Calculated properties

## Zr3Ir2Al in Fd-3m
r2SCAN meta-GGA results
magnetic moment: 0.00 μB/atom

## intermetallic MnCoSn in No. 194
GGA-PBE results
magnetic moment: 1.24 μB/atom
experiment: saturation moment per atom = 0.7 μB (Ni2In type)